Calculated properties

the In5P3AsSb(11-20) surface (space group #160) (4.3 Å film) was studied in DFT (PBE), where its nearest-neighbor distance averaged over all atoms equals 2.573 Å, its slab thickness d between the centres of the outermost atoms equals 3.327 Å and its shortest interatomic contact equals 2.510 Å.